DFT results

Formula  Space group  Theory  Plasma frequency [eV]  Root mean square (RMS) electron velocity on the Fermi surface [×10⁵ m/s]  ρ$_{0λ}$ product [×10⁻¹⁶ Ω m²]  Smallest intraband plasma frequency [eV]  Largest principal value of ω$_{p}$ [eV]  Product of bulk resistivity and mean free path (ρ$_{0λ}$) along the optimal axis [×10⁻¹⁶ Ω m²]
La$_{4}$Y$_{5}$  I4/mmm, tetragonal  r2SCAN  2.60  3.12  24.0  2.40  2.97  18.4